Simulation summary

Formula  Symmetry  System  Functional  Remark  Result
pristine In0.5Ga0.5As(110)  -  Si atom (in H2ISi; bonded to 2 H and I, and to As of the surface) of reacted SiH2I2 (split into H2ISi (on As) and I (on In)), surface concentration Γ = 0.69 nm⁻²  PBEsol ΔSCF on r²SCAN+rVV10 geometries  its lab check passed, but had no case like this; the alloy is an ordered stand-in; other products may be lower  EB(Si 2p3/2) (adsorbate-free surface E_vac = 0, calibrated to one experimental line) 105.87 eV
Cu  Fm-3m, No. 225  Br adatom on the (111) surface, vicinal (332) face without reconstruction, 11.7 Å terraces separated by close-packed B ledges (triangular microfacets), one bromine atom per 7.6 Å of ledge, Br sitting at the centre of the terrace and bonding to 1 of its Cu atoms  DFT (PBEsol)  -  Δz above the unrelaxed top layer of the terrace 2.25 Å; d_min(Br-Cu) 2.30 Å
non-crystalline In–Ga–Zn oxide with [In]:[Ga]:[Zn] = 2:1:3  -  O atom (bonded to 3 In and 1 Zn; 2.82 Å from the defect) at interstitial H (charge -1; as H on metal; nearest metals In at 1.8 Å, Zn at 2.4 Å, Zn at 2.5 Å, In at 2.8 Å and Zn at 3.0 Å)  DFT (r2SCAN)  not checked against measurements; a learned potential made the glass; usually not the lowest form at this charge; without the cell's charged background, about 0.2 eV higher per unit of positive charge; with the core hole its sign may differ  initial-state O 1s core-level binding energy shift relative to the O average in the defect-free film -0.14 eV; ΔEB(O 1s, initial state) with respect to the same site in the defect-free cell -0.34 eV
diamond-cubic Ge  Fd-3m, No. 227  H interstitial defect (H_i), at the measured lattice, charge 0, spin 1/2, about D3d symmetry, nucleus: Ge with 4 Ge at 2.45 Å, 9.24 Å from the atom with the most spin, mean of 6 alike  hybrid DFT (HSE06)  this charge is never the stable one; probably depends on the cell's size  net unpaired spin inside the atomic Voronoi polyhedron 0.001 electrons; PAW-sphere s spin population of the atom 0.001 electrons